Computed values

formula	symmetry	case	functional	result
Pt2Pd2Ni2AlGa	Pmmm	1 + 1 superlattice	PBEsol+SOC	density of states within about 0.4 eV of the Fermi level 0.888 states/eV per atom; largest spin moment on one atom 0.250 μB; largest orbital moment on one atom, in size 0.018 μB
NbVSe4	R3m	1 + 1 superlattice	r2SCAN+D3(BJ)	density of states within about 0.4 eV of the Fermi level 0.422 states/eV per atom; spin polarisation near the Fermi level 16.51 %; largest spin moment on one atom 1.265 μB
Mo2Cu3Ni3	P-6m2	-	r2SCAN	density of states within about 0.4 eV of the Fermi level 1.103 states/eV per atom
Co4Ag2AlSn	P4/mmm	2 + 2 superlattice	PBEsol	density of states within about 0.4 eV of the Fermi level 1.017 states/eV per atom; spin polarisation near the Fermi level -46.89 %; largest spin moment on one atom 0.874 μB; magnetocrystalline anisotropy (positive for an easy axis) -0.059 meV/atom; magnetocrystalline anisotropy per volume (positive for an easy axis) -0.717 MJ/m³; orbital moment of the most magnetic element 0.044 μB